Computed values

[HSE06 hybrid DFT] orthorhombic Al8Ga3La3 (Immm), silicon atom occupying a gallium lattice site (10-fold site), 1 in every 9 substituted: ΔE_sub = 0.54 eV
[DFT (PBEsol)] Li2CaMgCl6 (R3), Ag substituting for Mg, 1 in 4: ΔE_sub = 5.05 eV
[HSE06 hybrid DFT] monoclinic CdK2SbH(010) (P2_1/m), thickness t = 4.8 Å: calculated direct band gap = 2.130 eV
[HSE06+D3(BJ)] monoclinic silicon disulfide (P2_1/c): calculated max. energy gap near EF = 4.081 eV, calculated occupied-unoccupied gap = 4.081 eV
[r2SCAN meta-GGA] tetragonal AuNi2Sc (P4/mmm), neutral scandium vacancy, cell size N_atoms = 32: average outward displacement of the defect's nearest neighbors = -0.055 angstrom, greatest distance moved by any host atom = 0.086 angstrom
[PBEsol+SOC] cubic SiN2 (Pa-3): calculated max. energy gap near EF = 5.197 eV, calculated occupied-unoccupied gap = 5.197 eV
[r²SCAN+D3(BJ)] monoclinic Pt2SnTiSe8 (Cm): V/N = 23.3 A^3/atom
[HSE06 hybrid DFT] tetragonal CrCs4Te4 (I-42m): net spin moment = 0.22 μB per atom
[HSE06 hybrid DFT] cubic MoMgCa2O6 (Fm-3m): calculated band gap Eg = 3.44 eV
[r2SCAN meta-GGA] tetragonal Ru2LaSiAs (I4mm): heat of formation = -0.95 eV atom⁻¹
[HSE06 hybrid DFT] ZrTiC2 (R-3m), (11-20) surface, 4.8 Å film (remark: doubtful): near-Fermi-level density of states (DOS, window half-width ≈ 0.2 eV) = 0.351 states/eV per atom
[HSE06 hybrid DFT] cubic Zn2AuZr(110) (F-43m), thickness t = 6.8 Å: calculated band gap Eg = 0.00 eV